DFT results

compound & space group & case & method & result \\
\hline
Ba$_2$LaVO$_6$ & Fm$\bar{3}$m, #225 & - & r2SCAN shifted to the HSE06 gap & direct absorption onset at α = 10 μm⁻¹ 3.64 eV; direct optical absorption coefficient α at λ = 589 nm 0.00 per μm; η$_{max}$ of an ideal 0.5 μm thick solar cell (direct transitions only) 3.1 % \\
La3IrSb & Pnma & 193Ir Mössbauer spectrum & r2SCAN+rVV10 & Ir isomer shift δ (vs. Ir metal) 3.28 mm/s \\